First-principles data

r2SCAN predicts that Np$_2$N (neptunium nitride) (P$\bar{3}$m1) has a 450 nm reflectance of 49 %, a 550 nm reflectance of 50 %, a 633 nm reflectance of 51 % and a 650 nm reflectance of 51 %.
r2SCAN gives K2TcF6 (P-3m1) a n(K 3p) per atom summed over filled states of 6.0, an occupied K 3p band center relative to the valence band maximum of -11.73 eV, a n(Tc 4d) per atom summed over filled states of 4.5, an occupied Tc 4d band center relative to the valence band maximum of -3.26 eV, a n(F 2p) per atom summed over filled states of 5.6 and an occupied F 2p band center relative to the valence band maximum of -3.97 eV.
r2SCAN+rVV10 predicts that C13H19ClO3 (P-1) has an E(VB) − E(VB−1) of 0.00 eV.
r2SCAN gives Rh2PtSb (P4/mmm) an electric field gradient V$_{zz}$ at Rh of -7.26 ×10²¹ V/m², a η$_Q$(Rh) of 0.05, an electric field gradient V$_{zz}$ at Sb of -6.84 ×10²¹ V/m², a η$_Q$(Sb) of 0.00, an absolute value of eQV_zz/h at the antimony nucleus of 89.8 MHz and a maximum antimony nuclear quadrupole resonance (NQR) frequency of 27.0 MHz.
r2SCAN predicts that Mn2Pd8S (P4/mmm) has an imaginary part of the dielectric constant due to interband transitions at 3 eV of 12 and an imaginary part of the dielectric constant due to interband transitions at 5 eV of 5.6.
r2SCAN predicts that intermetallic ScTiFe$_2$ (P4/mmm) has an average QTAIM atomic volume of Sc of 11.5 Å³, an average QTAIM atomic volume of Ti of 10.7 Å³ and an average QTAIM atomic volume of Fe of 19.7 Å³.
r2SCAN gives intermetallic Zr$_4$RhZn$_3$ (P4/mmm) an average Bader charge of Zr of 1.24 e, an average Bader charge of Rh of -1.71 e and an average Bader charge of Zn of -1.08 e.
r2SCAN gives intermetallic Pd$_8$AgBi$_2$ (Immm) (remark: metallic, and in good metals electrons carry most of the heat) a bulk modulus divided by modulus of rigidity of 3.85, a longitudinal sound velocity v$_L$ of 3.94 km s⁻¹, a transverse acoustic velocity of 1.73 km s⁻¹, a mean sound speed of 1.96 km s⁻¹, a Debye temperature (Θ$_D$) of 224 K and a minimum lattice thermal conductivity of 0.61 W/m·K.
r2SCAN predicts that La$_5$Cu$_2$Ge (lanthanum copper germanide) (I4/mcm) has a B$_0$ of 45 GPa.
r2SCAN gives Ti$_2$W$_3$Si$_4$ (titanium tungsten silicide) (P2$_1$/c) a 450 nm reflectance of 44 %, a 550 nm reflectance of 47 %, a 633 nm reflectance of 52 % and a 650 nm reflectance of 53 %.
r2SCAN+rVV10 shifted to the HSE06 gap gives Cs$_3$Ce$_2$ScTe$_6$ (cesium cerium scandium telluride) (C2/m) a refractive index along c* at a wavelength of 589 nm of 2.33, a real part of the refractive index for E ∥ b at 589 nm of 2.48 and an index of refraction for a-polarized light (589 nm) of 2.48.
r2SCAN predicts that CeCr$_2$Si$_2$C (P4/mmm) has a distance between the nearest chromium and carbon atoms of 1.99 angstrom, a distance between nearest silicon atoms of 2.38 angstrom and a distance between the nearest cerium and carbon atoms of 2.70 angstrom.